DFT results

compound	case	theory	remark	energy of the transition state relative to the neutral dangling bond alone, H2 in the gas and a hole at the valence edge of 4H-SiC [eV]
C dangling bond back-bonded to three Si atoms near the Al2O3/4H-SiC(0001) interface	0.9 Å into the 4H-SiC from interface 2, the C face, (000-1), of 4H-SiC against Al2O3, total charge +1, reaction: among the atoms of C-H + H in a bond of the channel, a step that breaks C-Si, C-H and Al-H and forms C-H and C-Al	HISS	one path at one site in one model; a more direct path may be much lower; the same calculation in HSE06 missed its lab check	-1.16